Within r²SCAN, the Mn-O pair (Mn on Ru's site and interstitial O) in Ru [P63/mmc] (96-site supercell, 2.81 Å apart, sharing 3 host neighbours, O beside 4 Ru) is found to have a shortest O-Ru interatomic distance of 1.88 Å.